Simulation summary

compound	space group	system	theory	remark	net magnetic moment of the simulation cell (spin only) [Bohr magnetons]	highest spin moment of any atom [Bohr magnetons]
CdMnTe₂	Cmmm	bismuth substituting for tellurium (BiTe) (next to 4 Cd and 2 Mn), 1/16 substitution	DFT (LDA)	doubtful	0.058	4.553
BiSbTe₃	R3m	neutral bismuth vacancy (VBi), 35 atoms per supercell	r2SCAN+D4	doubtful	0.172	0.020
LiS₂Sc	P3m1	neutral lithium vacancy (VLi) (3-fold site), 36 atoms per supercell	PBE+D3(BJ)	doubtful: the moment doesn't fit the electron count, so bands are partly filled on this k-mesh	0.750	0.146
β-N₄Si₃	-	carbon substituting for nitrogen (CN) (site 1 of 2), 1/24 substitution	BLYP+D3(BJ)	-	1	0.675
monoclinic ClKO₃	-	selenium substituting for chlorine (SeCl), 1/8 substitution	DFT (PBE)	-	1	0.251
O₆Pb₂TiZr	P4mm	neutral oxygen vacancy (VO) (next to 1 Ti), 30 atoms per supercell	DFT (LDA)	-	0.092	0.028
CdZnIn4O8	F-43m	neutral In vacancy, 28-atom cell	rSCAN	-	3	0.451
H₃MgTl	Pm3̄m	zinc substituting for thallium (ZnTl), 1/8 substitution	DFT (LDA)	doubtful	0.405	0.117
Al₂AsGaP₂	P1	neutral phosphorus vacancy (VP) (site 2 of 4), 24 atoms per supercell	WC	doubtful	0.000	0.000
AgCr₂Te₄	I4₁/amd	bismuth substituting for silver (BiAg), 1/4 substitution	DFT (PBE)	-	22.74	3.477
AlGa₂N₃	I4̄m2	sulfur substituting for nitrogen (SN) (next to 4 Ga), 1/15 substitution	PBE+D3(BJ)	doubtful	0.217	0.011
Mg3Zn2O5	R-3m	P substituting for O (next to 3 Mg and 3 Zn), 1 in 20	DFT (PBEsol)	doubtful	0.342	0.083